| crystal | symmetry | system | method | result |
|---|---|---|---|---|
| weberite-type La3TaO7 | Cmcm | -0.5% uniaxial strain along [100] | r²SCAN | lowest optical phonon at the zone centre (negative if imaginary) -32.31 cm⁻¹; mean electronic relative permittivity 4.476; long-wavelength refractive index (mean over directions) 2.115 |
| ordered In0.8Ga0.2P0.8As0.2 | Imm2 | - | r²SCAN | lowest optical phonon at the zone centre (negative if imaginary) 49.38 cm⁻¹ |
| RuNi2AgAl4 | P4/mmm | - | SevenNet-0 (machine-learned potential) | lowest optical phonon at the zone centre (negative if imaginary) 58.34 cm⁻¹ |
| HfFeNiSi2 | I-4m2 | -1.6% uniaxial strain along [001] | r²SCAN | lowest optical phonon at the zone centre (negative if imaginary) 137.1 cm⁻¹ |